r2SCAN predicts that CaPd4Cu2 (I4/mmm) has a reflectance at a wavelength of 450 nm of 46 %, a reflectance at a wavelength of 550 nm of 51 %, a reflectance at a wavelength of 633 nm of 53 % and a reflectance at a wavelength of 650 nm of 54 %.
r2SCAN predicts that rhombohedral Zn3PtMg2 (R-3m) has a reflectance at a wavelength of 450 nm of 62 %, a reflectance at a wavelength of 550 nm of 63 %, a reflectance at a wavelength of 633 nm of 68 % and a reflectance at a wavelength of 650 nm of 68 %.